First-principles data

tetragonal Al8NiSc2 (space group P4/mmm) was studied in rev-vdW-DF2, where its DOS within ~0.4 eV of E_F equals 0.330 states/eV per atom.